Simulation summary

CdHgZn2S4 (space group I-4), neutral Hg vacancy, 32-atom cell, from the pure elements | HSE06 (remark: doubtful: it includes the strain energy of another functional's geometry) | energy of formation 3.6 eV
InGa3Te2Se2 (space group R3m), neutral Se vacancy (site 1 of 2), 32-atom cell, from the pure elements | rVV10 | energy of formation 2.9 eV
NiTeS, neutral V_{S} center in a sheet, 36-atom cell, μi = μi(pure element) | PET-OMat-S (machine-learned potential) | energy of formation 0.2 eV
Fe₃Co₈Ga₅ (space group R-3m), neutral V_{Fe} center (site 1 of 2), 48-atom cell, μi = μi(pure element) | r2SCAN+rVV10 (remark: doubtful: it includes the strain energy of another functional's geometry) | energy of formation 3.3 eV
Cd₄OF₆ (space group P4₂/nmc), neutral V_{F} center (site 1 of 2), 44-atom cell, μi = μi(pure element) | SevenNet-0+D3(BJ) (machine-learned potential) | energy of formation 3.1 eV
Nb4MoCN4 (space group P3m1), neutral C vacancy, 40-atom cell, from the pure elements | LDA (remark: doubtful: it includes the strain energy of another functional's geometry) | energy of formation 3.1 eV
Gd₂CuS₂Te₂O₁₄ (space group P-1), neutral V_{O} center (site 3 of 7), 42-atom cell, μi = μi(pure element) | r2SCAN | energy of formation 3.2 eV
Sr₄SbP₂ (space group I-42d), neutral V_{P} center, 28-atom cell, μi = μi(pure element) | r2SCAN | energy of formation 0.2 eV